YLuAl2O6 [P-3m1], +0.8% biaxial strain in the (0001) plane by HSE06@PBE -> theoretical band gap 5.3 eV
CoAl [P213], +1% uniaxial strain along [001] by EAM (force field) -> energy relative to the unstrained cell -0.305 meV/atom, uniaxial stress, positive in tension -1.032 GPa